{"compound": "low-density amorphous InGaZnO4 (5.53 g/cm³)", "system": "Ga atom (neighbours O at 1.82, 1.83 and 1.87 Å; H at 1.64 Å; nearest metal Ga at 3.11 Å; 1.64 Å from the defect) at an O vacancy holding two H (charge 0; as two H on metals; the missing O was bonded to 3 In and 1 Ga; nearest metals Ga at 1.9 Å, In at 2.3 Å, In at 2.4 Å, In at 2.8 Å and In at 3.6 Å)", "method": "LAK ΔSCF on r2SCAN geometries", "remark": "not checked against measurements; a learned potential made the glass; includes a lasting rearrangement of the glass", "gallium 2p core-level binding energy minus its mean value in the film without defects [eV]": -0.12}
{"compound": "beta-gallium oxide", "space_group": "C2/m", "system": "C replacing O, charge 0, on the O site with 3 Ga at 1.84 to 1.94 Å, atom: Ga with 5 O at 1.96 to 2.21 Å and 1 C at 1.97 Å, 2.0 Å from the defect", "method": "HSE06 ΔSCF on r2SCAN geometries", "remark": "such values missed their lab check, which had only other elements", "Ga 2p BE shift referenced to the same crystallographic site in the pristine host [eV]": -0.51, "Ga 2p BE shift referenced to the mean over Ga sites in the pristine host [eV]": -0.56}
{"compound": "In-Ga-Zn oxide (amorphous, 2:1:1 metal atomic ratio)", "system": "Ga atom (neighbours O at 1.83, 1.88 and 1.89 Å; H at 1.71 Å; nearest metal Zn at 2.63 Å; 1.71 Å from the defect) at an O vacancy holding two H (charge +2; as one H on metal and a hydroxyl; the missing O was bonded to 1 In, 1 Ga and 1 Zn; nearest metals Ga at 1.8 Å, Zn at 2.1 Å, In at 2.1 Å, Ga at 3.0 Å and Zn at 3.6 Å)", "method": "r2SCAN ΔSCF", "remark": "not checked against measurements; a learned potential made the glass; includes a lasting rearrangement of the glass; without the cell's charged background, about 0.2 eV higher per unit of positive charge", "gallium 2p core-level binding energy minus its mean value in the film without defects [eV]": 0.42}